DFT results

formula & symmetry & case & theory & net spin moment [Bohr magnetons per atom] \\
\hline
Co2Ni4CuPt3 & C2 & - & DFT (r2SCAN) & 0.79 \\
K$_2$TiF$_5$ (100) surface & Immm, No. 71 & 9.9 Å thick & DFT (r2SCAN) & 0.12 \\
CoSrSeO$_{6}$ & P312 & - & DFT (PBEsol) & 0.11 \\
PdCrP & - & (10$\bar{1}$0)-oriented slab, about 11 Å thick, with tungsten in place of the outermost chromium & DFT (r2SCAN) & 0.63 \\
CeSrI$_{4}$ & C2/c & - & DFT (LDA) & 0.23 \\
(110) V$_{2}$Ga$_{2}$O$_{7}$ surface & C2/m & 14.6 Å slab & r2SCAN+rVV10 & 0.18 \\
(11$\bar{2}$0) Al$_{2}$EuGe$_{2}$ surface & P$\bar{3}$m1 & 6.3 Å slab & DFT (r2SCAN) & 1.40 \\
Co$_{6}$CrMn$_{2}$Ge$_{3}$ & C2/m & - & DFT (PBEsol) & 1.17 \\
(110) CsCl-type uranium monoarsenide surface & - & 9.8 Å slab & DFT (PBEsol) & 1.33 \\
Ga$_{2}$Co$_{2}$Sr & - & (100)-oriented slab, about 10 Å thick, with tin in place of the outermost gallium & BEEF-vdW & 0.12 \\
(001) Ni$_{5}$Pt$_{6}$Mo surface & Immm & 17.1 Å slab & DFT (r2SCAN) & 0.34 \\
Nb2TiVS6O2 & C2/m & - & DFT (PBEsol) & 0.14 \\
(100) Ag$_{3}$MnSe$_{4}$ surface & I$\bar{4}$2m & 14.6 Å slab & AM05 & 0.27 \\
CuGeO3 & P21/c & (010) surface, 13.5 Å film & r2SCAN+D3(BJ) & 0.20 \\
(11$\bar{2}$0) IrScBaO$_{6}$ surface & P312 & 10.6 Å slab & hybrid DFT (HSE06) & 0.11 \\
(11$\bar{2}$0) NiCo$_{3}$Ir surface & R3m & 5.1 Å slab & DFT (r2SCAN) & 1.50 \\